r²SCAN+rVV10 predicts that an F atom (bonded to C, and to Hf of the surface) of intact adsorbed CH2F2 on hydroxylated (-111) face of monoclinic-phase HfO₂ bearing 2.3 terminal and 2.3 bridging OH groups per square nanometer (θ = 0.76 nm⁻²) has a r(F-C) of 1.40 Å, a F(adsorbate)-Hf(surface) bond distance of 2.37 Å and a height z (z = 0 at the top heavy atom of the adsorbate-free surface) of 0.5 Å.